First-principles data

Calculations on EuPd2Al3 (P6/mmm) with r2SCAN meta-GGA yield a palladium electric field gradient (V_zz) of 5.93 ×10²¹ V/m², a η_Q(Pd) of 0.70, an abs(C_Q) for Pd of 94.6 MHz and a highest Pd NQR frequency of 26.3 MHz.